DFT (r2SCAN) run on YScS3 (space group Pnma), at 600 K finished: median mean free path of heat-carrying phonons = 3.5 nm, median group velocity v_g of the heat carriers = 2.3 km s⁻¹, median τ_ph (heat carriers) = 1.7 ps
r²SCAN+rVV10 run on Pb₄AgO₄Cl (space group P4/n), at a temperature of 300 K finished: median mean free path of heat-carrying phonons = 29 nm, median group velocity v_g of the heat carriers = 1.2 km s⁻¹, median τ_ph (heat carriers) = 20 ps
DFT (r2SCAN) run on full-Heusler CrRu₂Ge, at a temperature of 600 K finished: median mean free path of heat-carrying phonons = 13 nm, median group velocity v_g of the heat carriers = 2.4 km s⁻¹, median τ_ph (heat carriers) = 5.4 ps
DFT (r2SCAN) run on changchengite (IrBiS), at a temperature of 300 K finished: median mean free path of heat-carrying phonons = 150 nm, median group velocity v_g of the heat carriers = 2.1 km s⁻¹, median τ_ph (heat carriers) = 62 ps